Computed values

According to harmonic transition-state theory on RPBE//rev-vdW-DF2, Ru(CH2CHCHCH2)(CO)3(a) → Ru(CO)3(a) + CH2CHCHCH2(a) on Ru(0001) precovered with 7.5 × 10¹⁴ NH/cm² (lateral cell area: 1.59 nm²) (remark: the layer has a lower arrangement that the search missed; no saddle, and the path may rise further; may be too fast, as any rise to the separated fragments isn't counted) has a log10(sr) at 300 °C, with sr the reactive sticking coefficient without blocking by the layer of -10.4.
At the harmonic transition-state theory on r2SCAN+rVV10//rev-vdW-DF2 level, MoCl5* → MoCl4* + Cl* on Mo(110) precovered with 14.3 Al/nm² (lateral cell area: 1.12 nm²) (remark: the same calculation in rev-vdW-DF2 missed its lab check on clean surfaces' barriers; may be too fast, as any rise to the separated fragments isn't counted) shows a log₁₀ of the surface reaction probability per collision from the gas phase at 300 °C of 0.0.